DFT results

Formula, Space group, System, Method, Remark, Result
bare bixbyite In2O3(111) surface, -, "reaction InCl3(THF)2* + 3 H* (on O) → In vacancy holding 3 H + InCl3(THF)2(g) at a top In atom (originally bonded to 5 O), 1.78 nm² cell", r2SCAN+rVV10, not checked against measurements; a state may be metastable, E_des(etch product) 2.97 eV
cubic ruthenium monoaluminide, "Pm-3m, #221", "point defect Cr_Ru, rich limits set by the pure elements or spontaneous vacancies, ignoring other compounds", optB86b-vdW on r2SCAN geometries, not checked against measurements, "defect formation energy of dissolved Cr, Ru-rich chemical potentials, bulk Cr reference 1.03 eV; defect formation energy of dissolved Cr, Al-rich chemical potentials, bulk Cr reference -0.23 eV"
Si2N2O (amorphous), -, "reaction Si-N + CH3OH → Si-OCH3 + H-N of one molecule with one Si-N bond, at one 1.73 Å bond picked for a low transition state, with the attacked Si bonded to 1 O and 3 N, and the leaving N to 3 Si at angles of 93° and 156° to the bond", transition-state theory on r2SCAN+rVV10, not checked against measurements; a learned potential made the glass; other bonds change too; the attacked bond doesn't fully break; a higher saddle may lie on the way; no tunnelling or back reaction, "log10 of the rate in s⁻¹, normalized per bond, at the equilibrium gas loading for 1 bar and 400 °C -4.0; log10 of the rate in s⁻¹, normalized per bond, at the equilibrium gas loading for 1 bar and 900 °C -0.9"
Mg impurity at the (11-22) symmetric tilt boundary with [1-100] tilt axis in hexagonal close-packed Ru, -, one solute atom per 0.95 nm², r²SCAN, only its sign was checked against measurements; the host has moments that may be an artifact, "change in ideal work of separation per segregant atom, Rice-Wang thermodynamic model, segregant remaining at its as-fractured site (negative if embrittling) -1.48 eV; change in ideal work of separation per area, solute remaining where cleavage leaves it -0.25 J/m²"